Simulation summary

Calculations on Ni5Sb4Se (P63/mmc) with r²SCAN yield an atomic volume of 16.8 Å³ per atom.
Calculations on trigonal La4Ti3O12 (P31c) with r2SCANh yield a clamped-ion dielectric permittivity ε(∞) of 5.04, a frequency of the softest optical mode at the Brillouin-zone center of 54 cm^-1 and an ω_max(Γ) with LO–TO splitting of 777 cm^-1.
Calculations on AgAuGa2Te4 (Pc) with r2SCAN+rVV10 yield a density ρ of 6.65 g/cc, an E_compound − E_competing phases of 27 meV atom⁻¹ and an atomization energy per atom of 3.14 eV per atom.
With r2SCAN+rVV10, we obtain for orthorhombic Cs2Cd3Te4 (Pnma) (temperature: 300) a highest principal lattice thermal conductivity (LTC) at 300 K from an r2SCAN phonon BTE calculation of 0.42 W/(m K), a κL (avg., isotopically pure, 300 K, r2SCAN-BTE) of 0.35 W/(m K), a r2SCAN BTE 4ph share of heat-carrying phonon scattering at T = 300 K of 16.6 %, a thermal-conductivity-weighted median phonon mean free path at 300 K from r2SCAN BTE calculations of 13.3 nm, a lattice thermal conductivity κa at 300 K from r2SCAN BTE calculations of 0.26 W/(m K) and a κL along b at 300 K (r2SCAN, phonon BTE) of 0.42 W/(m K).
Calculations on NaYCd2S4 (P-3m1) (temperature: 300) with Boltzmann equation in r2SCAN yield a Tr(κL)/3 at 300 K from DFT (r2SCAN) and the Boltzmann transport equation of 3.64 W/(m K), a lowest directional κL at 300 K (r2SCAN) of 1.95 W/(m K), a maximum-to-minimum directional phonon thermal conductivity ratio at 300 K from the r²SCAN functional of 2.3, a mean relative phonon linewidth at 300 K (r2SCAN) of 2.9 % and a Wigner coherence term as a fraction of the total lattice thermal conductivity at 300 K (r2SCAN, Boltzmann transport) of 3.26 %.
Calculations on rhombohedral TaNbO3F3 (R3m) with r²SCAN yield a net magnetization of 0.00 Bohr magnetons per atom.
Calculations on rhombohedral Ba6CoIn2Ta3O18 (R-3m) with HSE yield a calculated Eg^dir of 4.78 eV and a calculated electronic band gap Eg with SOC included of 4.78 eV.
Calculations on monoclinic SrLaNiH5 (P2_1/m) with r²SCAN yield a density ρ of 4.95 g/cc and an E_compound − E_competing phases of -1 meV atom⁻¹.